Calculated properties

Task: estimate the r2SCAN meta-GGA result for Sr2IrPt3Sb4 (P-4m2).
Answer: imaginary part of the dielectric constant due to interband transitions at 3 eV 8.3 and imaginary part of the dielectric constant due to interband transitions at 5 eV 8.2

Q: What does r2SCAN meta-GGA give for Ti6Sb2P (P-62m)?
A: The unscreened plasma energy of the conduction electrons is 1.94 eV, the lowest unscreened intraband plasma energy over electric-field directions is 1.77 eV, the lowest-energy plasmon is 18.44 eV, the −Re(ε)/Im(ε) at a wavelength of 633 nm is 0.32, the solar-weighted absorptance of an optically thick sample is 43 % and the fraction of daylight transmitted by a 10-nm-thick film is 30 %.

Task: estimate the GW (G0W0@HSE06) result for Bi3InO7 (C222_1).
Answer: calculated direct gap Eg^dir 0.62 eV, renormalisation factor Z at the valence-band maximum 0.66 and QP weight at the CBM 0.67

Task: estimate the r2SCAN meta-GGA result for Au4Zn2In (Cmcm).
Answer: formation energy from the elements -0.14 eV/atom

Task: estimate the r2SCAN meta-GGA result for tungsten trioxide (P2_1/c).
Answer: mean Bader atomic volume of tungsten 8.9 Å³ and mean Bader atomic volume of oxygen 14.8 Å³

Q: What does r2SCAN meta-GGA give for Sc3HfRu4 (R-3m)?
A: The unscreened plasma energy of the conduction electrons is 6.50 eV, the lowest-energy plasmon is 11.46 eV, the solar-weighted absorptance of an optically thick sample is 42 %, the fraction of daylight transmitted by a 10-nm-thick film is 29 %, the hyperbolic bandwidth is 0.00 eV and the average imaginary part of the interband relative permittivity (800–2500 nm) is 9.8.

Task: estimate the r2SCAN+U result for Mg30CrTiO32 (P4/mmm).
Answer: magnetic moment per atom 0.03 μB per atom

Task: estimate the r2SCAN meta-GGA result for CaLa2SnO6 (R3).
Answer: in-plane (ab) hole effective mass 1.5 m_0 and effective hole mass along the crystallographic c axis 2.9 m_0

Task: estimate the r2SCAN meta-GGA result for Y2Pt3AuAl4 (P-4m2).
Answer: unscreened plasma energy of the conduction electrons 4.99 eV, lowest unscreened intraband plasma energy over electric-field directions 3.36 eV, lowest-energy plasmon 14.91 eV, −Re(ε)/Im(ε) at a wavelength of 633 nm 0.67, solar-weighted absorptance of an optically thick sample 34 % and fraction of daylight transmitted by a 10-nm-thick film 36 %

Task: estimate the r2SCAN + SOC result for HgP2 (Pna21).
Answer: band gap Eg including spin-orbit coupling (r2SCAN) 1.45 eV

Task: estimate the r2SCAN shifted to the HSE06 gap result for bismuth tantalate (Pnc2).
Answer: direct absorption edge (α = 1 μm⁻¹) 4.65 eV, calculated energy difference ΔE (absorption onset minus band gap) 0.17 eV, direct absorption edge (α = 10 μm⁻¹) 4.72 eV, 589 nm absorption coefficient due to k-conserving transitions 0.00 per μm and maximum theoretical PV efficiency for a 0.5-micrometer-thick absorber (direct absorption only) 0.0 %

Task: estimate the r2SCAN meta-GGA result for YZr4S8 (R-3m).
Answer: formation energy from the elements -1.95 eV/atom

Q: What does r2SCAN meta-GGA give for SrHf7O15 (P-1)?
A: The effective hole mass along the crystallographic c axis is 1.0 m_0, the hole effective mass mh* at 5° to the [110] axis is 5.7 m_0 and the hole effective mass mh* at 5° to the [1−10] axis is 10 m_0.

Q: What does r2SCAN meta-GGA give for Fe4NiRh3 (I4/mmm)?
A: The bulk modulus is 205 GPa.

Task: estimate the r2SCAN meta-GGA result for La2FeZnC (P4/mmm).
Answer: ⟨q_Bader⟩(La) 1.37 e, ⟨q_Bader⟩(Fe) -0.02 e, ⟨q_Bader⟩(Zn) -1.04 e and ⟨q_Bader⟩(C) -1.69 e

Q: What does r2SCAN meta-GGA give for ZnAl2Se4 (I-42m)?
A: The in-plane (ab) hole effective mass is 0.65 m_0 and the effective hole mass along the crystallographic c axis is 1.3 m_0.